First-principles data

NbV₂Si in Ama2 / HSE06 hybrid DFT / electronic density of states near the Fermi level (within about 0.2 eV) 0.813 states/eV per atom